Calculated properties

When the (11-20) surface of Al4P3As (R3m) (9.8 Å film) is calculated with HSE06 hybrid DFT, the calculated VBM–CBM gap is 1.56 eV.